DFT results

[r2SCAN on r2SCAN+rVV10 geometries] H/Si(110) (1 ML, one H on each top Si), surface Si atom (bonded to 4 Si, and to Ru of the adsorbate; 1.9 Å below the adsorbate-free surface's top heavy atom) beside reacted RuO4 (split into HO3Ru (with H from the slab, on Si) and O (on Si)), adsorption density 0.80 nm⁻² (remark: other products may be lower): ground-state partial charge on Si from Bader analysis = -0.20 e, final-state Bader charge of Si, including the core-hole charge = -1.18 e